First-principles data

Crystal; Symmetry; Case; Theory; Remark; ΔHf [eV atom⁻¹]; measured
CaGe6Mn4; I-42m, no. 121; -; HSE; doubtful: it includes the strain energy of another functional's geometry; 0.28; -
Pb3O4; P42/mbc; -; HSE; -; -0.97; formation enthalpy = -718 kJ/mol (298 K)
AuCu2Sn3; P-3m1, no. 164; -; GGA-PBEsol; -; -0.13; -
Al2SSi; I-42d, no. 122; -; r²SCAN; -; -0.45; -
silver gallium telluride; P21/c, no. 14; -; HSE; -; -0.35; AgGaTe2 (I-42d): formation enthalpy = -140.2 kJ/mol
Pd5SnTe2; I4/mmm, no. 139; 2D form, 1 layer; optB88-vdW; doubtful: it includes the strain energy of another functional's geometry; -0.19; -
AlB16Ga7; P6/mmm, no. 191; -; HSE; doubtful: it includes the strain energy of another functional's geometry; 0.34; -
In6Pt7RhSc2; Pm, no. 6; -; r²SCAN; -; -0.74; -